[HSE06 hybrid DFT] FrNa2Cu3P2 in R-3m: formation energy from the elements = -0.36 eV atom⁻¹
[DFT (PBEsol)] hexagonal FeGe in P6/mmm, (10-11)-oriented surface, 4.8 Å thick film: surface energy = 1.72 J/m^2
[r2SCAN meta-GGA] LiLa2FeO6 in R-3, point defect Bi_Li, 1 out of 4 (remark: not the ground state): highest spin magnetic moment among all atomic sites = 3.249 Bohr magnetons
[DFT-LDA] Mg2AuAg in Fm-3m: near-Fermi-level density of states (DOS, window half-width ≈ 0.4 eV) = 0.279 states/eV per atom
[optPBE-vdW] hexagonal ZnSe: computed largest energy gap near the Fermi level = 1.087 eV, computed E_LUMO − E_HOMO = 1.087 eV [lab value: band gap = 2.8 eV (wurtzite, 0 K, direct)]
[HSE06 hybrid DFT] Zr2N2S in P-3m1, (11-20) surface, 7.2 Å film: nearest-neighbor distance averaged over all atoms = 2.183 Å, separation of the film's two opposite outermost atomic planes = 5.600 Å, shortest interatomic distance = 2.021 Å
[DFT-LDA] ScMg2Cu2 in P-1 (remark: doubtful: the cells may differ in a second way, such as a distortion that only some of them made, so their differences needn't come from the stated change): near-Fermi-level density of states (DOS, window half-width ≈ 0.4 eV) = 0.489 states/eV per atom
[optB88-vdW] Cs4AsI in C2/m: computed electronic band gap = 0.00 eV
[PBEsol+DMFT] CsCl-type VRu, point defect Cr_V, doped with 12.5% chromium: largest lasting magnetic moment of any d shell in the paramagnetic regime = 2.950 Bohr magnetons, largest instantaneous d-shell magnetic moment = 3.343 Bohr magnetons
[r2SCAN meta-GGA] SrTiF5 in C2/c, point defect Pb_Ti, 1 out of 4: cell length a = 6.954 Å, b = 7.314 Å, c-axis lattice parameter = 7.781 Å, average distance from the impurity site to the 6 nearest atoms = 2.446 Å, volumetric strain based on volume per atom = 5.104 %
[HISS] BaPtZn in P-6m2, (11-20)-oriented surface, 8.8 Å thick film: computed electronic band gap = 0.00 eV
[DFT (PBEsol)] YTi2Fe9 in R-3m, neutral point defect V_Fe (6-fold site), 36 atoms/cell (remark: doubtful: it relaxed to a cell whose proportions differ from the given one's by over 8%): near-Fermi-level density of states (DOS, window half-width ≈ 0.4 eV) = 1.010 states/eV per atom, electron spin polarization in an energy window around EF = -5.34 %, total magnetization of the cell = 38.44 Bohr magnetons, highest spin magnetic moment among all atomic sites = 2.195 Bohr magnetons
[rVV10] Hf3ZrSeTe7 in Cm, atomically thin sheet, 1 ML: formation energy from the elements = -0.72 eV atom⁻¹
[PBEsol+DMFT] CaCoMnGe2 in I-4m2, neutral point defect Ge_Mn, 25 atoms/cell: largest lasting magnetic moment of any d shell in the paramagnetic regime = 2.733 Bohr magnetons, largest instantaneous d-shell magnetic moment = 3.103 Bohr magnetons
[HSE06 hybrid DFT] HfZrSbAs in P63mc, Ti substituting for Zr, 1 in 8: near-Fermi-level density of states (DOS, window half-width ≈ 0.4 eV) = 0.243 states/eV per atom
[WC] NbWMo2Si8 in I4/mmm, neutral W-on-Mo antisite, 24-atom cell, from the pure elements (remark: doubtful: it includes the strain energy of another functional's geometry): ΔEf = 0.43 eV
[HSE06 hybrid DFT] Ca2ScO3 in Immm, (001)-oriented surface, 9.9 Å thick film: near-Fermi-level density of states (DOS, window half-width ≈ 0.2 eV) = 0.207 states/eV per atom
[revTPSS] Si7C4Ge3 in R3, neutral C vacancy (site 2 of 2), 42-atom cell, from the pure elements (remark: doubtful: it includes the strain energy of another functional's geometry): ΔEf = 1.51 eV
[PBEsol0] Cd8Mg2SeSTe8 in P1: computed electronic band gap = 2.13 eV
[DFT (PBEsol)] beta-CoSO4, neutral point defect V_O (1-fold site), 48 atoms/cell (remark: not the ground state): total magnetization of the cell = 24 Bohr magnetons, highest spin magnetic moment among all atomic sites = 2.540 Bohr magnetons
[DFT-LDA] Mg2Sc3Ni3 in P63/mcm, neutral point defect Sc_Mg, 32 atoms/cell: near-Fermi-level density of states (DOS, window half-width ≈ 0.4 eV) = 0.845 states/eV per atom
[DFT (PBEsol)] Y2NiZn in Fm-3m, (110)-oriented surface, 9.7 Å thick film: workfunction = 3.34 eV
[DFT (PBEsol)] ordered HfSe1.2Te0.8, point defect Br_Te (site 3 of 4) in a sheet, 1 out of 8: workfunction = 4.79 eV
[HSE06 hybrid DFT] GaSb, (100)-oriented film, around 14 angstroms thick, outermost antimony swapped out for phosphorus (remark: doubtful): workfunction = 4.49 eV